DFT results

crystal & space group & method & density of states within about 0.4 eV of the Fermi level [states/eV per atom] \\
\hline
Al2CuNi3Hf2 & No. 156 & optB88-vdW & 0.538 \\